Simulation summary

* Al(dmap)(CH3) adsorbed on Al-terminated θ-CuAl2(001) precovered with 10.9 O per nm², 1.83 nm² cell, dmap: 1-dimethylamino-2-propoxide: rev-vdW-DF2 (remark: the surface itself rearranges; the layer rearranges into a lower form than its reference) nearest-neighbor distance from adsorbate Al to surface Al 2.74 Å, shortest adsorbate-to-substrate O–Al bond distance 1.91 Å, intra-adsorbate Al–C bond length 1.98 Å, d<sub>max</sub>(C-C) within the adsorbate 1.53 Å, intra-adsorbate Al–O bond length 1.87 Å, intra-adsorbate C–O bond length 1.46 Å
* Si–Ge bond oxidation by peracetic acid in water (SiF<sub>3</sub>–GeH<sub>3</sub> cluster model of SiGe), 3 extra explicit H2O, [etchant] = 1 M, multistep oxidation pathway: ωB97M-V/SMD//B3LYP-D4 (remark: this method missed its lab check) Gibbs free energy of association of the separated reactants into the reactant complex at 25 °C 27.0 kJ mol⁻¹, ΔG<sub>TS1</sub> referenced to the separate reactants (Si–O bond making and H transfer, T = 25 °C) 35.5 kJ mol⁻¹, relative Gibbs energy of the intermediate adduct (25 °C, separated reactants taken as zero) 27.6 kJ mol⁻¹, ΔG(isolated reactants → TS2) at 25 °C (Ge-O formation, Si-Ge and O-O cleavage and H transfer in TS2) 49.5 kJ mol⁻¹, Gibbs energy ΔG of the post-reactive complex relative to the reactants at infinite separation (25 °C) -454.5 kJ mol⁻¹